Calculated properties

Calculations on the (101) Zr2Ta2Rh surface (No. 139) (6.5 Å thick film) with hybrid DFT (HSE06) (remark: doubtful: it includes the strain energy of another functional's geometry) yield a surface formation energy of 2.25 J/m^2.